Simulation summary

r2SCAN gives the (001) surface plane of Ce₂N₂Te (I4/mmm) a surface energy σ of 0.64 J m-2.
r2SCAN predicts that the (105) surface plane of NiAl₁₂ (I4/mmm) (no spin) has a surface energy σ of 1.20 J m-2.
r2SCAN+rVV10 gives the (10-13) surface plane of Ba₃BiBO₃ (P6₃/mmc) (remark: may be polar) a surface energy σ of 0.93 J m-2.
PBE predicts that the (111) surface plane of Li₂MgPt (Fm-3m) has a surface energy σ of 0.70 J m-2.
PBE gives the (0001) surface plane of CsLa₂Au₃Ge₃ (P-6m2) (another cut) a surface energy σ of 0.46 J m-2.
r2SCAN predicts that the (10-11) surface plane of Cu₂GaAl₂ (P-3m1) has a surface energy σ of 1.20 J m-2.
r2SCAN+rVV10 gives the (0001) surface of RbBa2Pt (P3m1) a surface energy σ of 0.18 J m-2.
r2SCAN predicts that the (001) surface plane of NbGeSb (P4/nmm) has a surface energy σ of 0.94 J m-2.
r2SCAN gives the (101) surface plane of gold dioxide (AuO₂) (P4₂/mnm) a surface energy σ of 0.99 J m-2.
r2SCAN gives the (110) surface plane of La₃Lu₅Ni₈ (Pm-3m) (no spin) a surface energy σ of 1.00 J m-2.
r2SCAN gives the (110) surface plane of RbSrPd₄ (F-43m) a surface energy σ of 0.89 J m-2.
r2SCAN gives the (100) surface plane of CaAuPb (F-43m) a surface energy σ of 0.77 J m-2.
r2SCAN gives the (331) surface plane of CaLuRh₂ (Fm-3m) a surface energy σ of 1.42 J m-2.
PBE predicts that the (210) surface of NiHg (Pm-3m) (another cut, no spin) (remark: perhaps lowered by a distortion) has a surface energy σ of 0.81 J m-2.
PBE predicts that the (10-11) surface plane of lanthanum disilicide (LaSi₂) (P6/mmm) has a surface energy σ of 0.66 J m-2.
r2SCAN predicts that the (114) surface of CuZnS2 (P-4m2) has a surface energy σ of 0.55 J m-2.